Computed values

In₂CrVO₆ (indium chromium vanadium oxide) (space group R3); r2SCAN+U; spontaneous polarisation 75.2 μC cm⁻²; upper bound on the polarization switching barrier 68.8 meV per atom
CdZn₃O₄ (cadmium zinc oxide) (space group P3m1); r2SCAN; spontaneous polarisation 85.6 μC cm⁻²; upper bound on the polarization switching barrier 82.9 meV per atom; upper bound to the double-well depth of the polar distortion 82.9 meV per atom; upper bound on the ideal switching field 34.5 MV/cm; nonpolar reference energy per atom above the polar state 82.9 meV per atom
BiFe2InO6 (space group R3); r2SCAN+U; spontaneous polarisation 85.5 μC cm⁻²; upper bound on the polarization switching barrier 61.8 meV per atom; upper bound to the double-well depth of the polar distortion 61.8 meV per atom; upper bound on the ideal switching field 15.1 MV/cm; nonpolar reference energy per atom above the polar state 61.8 meV per atom
BiZn2SbO6 (space group R3); r2SCAN; spontaneous polarisation 36.9 μC cm⁻²; upper bound on the polarization switching barrier 2.2 meV per atom; upper bound to the double-well depth of the polar distortion 2.2 meV per atom; upper bound on the ideal switching field 1.3 MV/cm; nonpolar reference energy per atom above the polar state 2.2 meV per atom
CaTaO2N (space group Pmc21); r2SCAN; spontaneous polarisation 27.9 μC cm⁻²; upper bound on the polarization switching barrier 11.8 meV per atom; upper bound to the double-well depth of the polar distortion 11.8 meV per atom; upper bound on the ideal switching field 8.5 MV/cm; nonpolar reference energy per atom above the polar state 11.8 meV per atom
MgHgS₂ (magnesium mercury sulfide) (space group Cm); r2SCAN; spontaneous polarisation 54.7 μC cm⁻²; upper bound on the polarization switching barrier 73.6 meV per atom; upper bound to the double-well depth of the polar distortion 50.8 meV per atom; upper bound on the ideal switching field 27.6 MV/cm; nonpolar reference energy per atom above the polar state 50.8 meV per atom
SiO2 (space group C2221); r2SCAN; spontaneous polarisation 0.0 μC cm⁻²
russellite bismuth tungsten oxide; r2SCAN; spontaneous polarisation 72.5 μC cm⁻²; upper bound on the polarization switching barrier 27.5 meV per atom; upper bound to the double-well depth of the polar distortion 27.5 meV per atom; upper bound on the ideal switching field 6.9 MV/cm; nonpolar reference energy per atom above the polar state 27.5 meV per atom [lab value: spontaneous polarisation = 42 μC/cm²]
Ba₄Zr₃TiO₁₂ (barium zirconium titanium oxide) (space group I4mm); r2SCAN; spontaneous polarisation 9.3 μC cm⁻²; upper bound on the polarization switching barrier 0.1 meV per atom; upper bound to the double-well depth of the polar distortion 0.1 meV per atom; nonpolar reference energy per atom above the polar state 0.1 meV per atom
MgZnS2 (space group Pmn21); r2SCAN; spontaneous polarisation 58.8 μC cm⁻²; upper bound on the polarization switching barrier 108 meV per atom; upper bound to the double-well depth of the polar distortion 108 meV per atom; upper bound on the ideal switching field 27.5 MV/cm; nonpolar reference energy per atom above the polar state 108 meV per atom
hexagonal YGaO₃ (space group P6₃cm); r2SCAN; spontaneous polarisation 6.5 μC cm⁻²; upper bound on the polarization switching barrier 3.0 meV per atom; upper bound to the double-well depth of the polar distortion 3.0 meV per atom; upper bound on the ideal switching field 9.2 MV/cm; nonpolar reference energy per atom above the polar state 3.0 meV per atom
La₃AlO₆ (lanthanum aluminum oxide) (space group Cmc2₁); r2SCAN; spontaneous polarisation 26.8 μC cm⁻²; upper bound on the polarization switching barrier 43.3 meV per atom; upper bound to the double-well depth of the polar distortion 30.9 meV per atom; upper bound on the ideal switching field 49.0 MV/cm; nonpolar reference energy per atom above the polar state 30.9 meV per atom
MgCd₂S₃ (magnesium cadmium sulfide) (space group Cmc2₁); r2SCAN; spontaneous polarisation 53.3 μC cm⁻²; upper bound on the polarization switching barrier 72.9 meV per atom; upper bound to the double-well depth of the polar distortion 72.9 meV per atom; upper bound on the ideal switching field 23.4 MV/cm; nonpolar reference energy per atom above the polar state 72.9 meV per atom
ZnO (space group P3m1); r2SCAN; spontaneous polarisation 86.4 μC cm⁻²; upper bound on the polarization switching barrier 159 meV per atom; upper bound to the double-well depth of the polar distortion 55.9 meV per atom; upper bound on the ideal switching field 114 MV/cm; nonpolar reference energy per atom above the polar state 100 meV per atom
W3MoSe4S4 (space group P-6m2); r2SCAN+rVV10; spontaneous polarisation 0.0 μC cm⁻²
PZT 60/40 (Pb₅Zr₃Ti₂O₁₅) (space group Cm); r2SCAN; spontaneous polarisation 77.9 μC cm⁻²; upper bound on the polarization switching barrier 23.5 meV per atom; upper bound to the double-well depth of the polar distortion 19.2 meV per atom; upper bound on the ideal switching field 10.7 MV/cm; nonpolar reference energy per atom above the polar state 19.2 meV per atom [lab value: PbZr0.6Ti0.4O3 (alloy, perovskite): spontaneous polarisation = 26.1 μC/cm² (saturation polarisation, sputtered film)]